{"formula": "1T-titanium ditelluride", "sg": "#164", "xc": "vdW-DF-cx", "frequency of the lowest Γ-point optical mode (negative values denote imaginary frequencies) [cm^-1]": 99.13}
{"formula": "BaSrTiSnO6", "sg": "P4mm", "xc": "PBEsol", "remark": "doubtful", "conduction-band effective mass [m_e]": 0.65}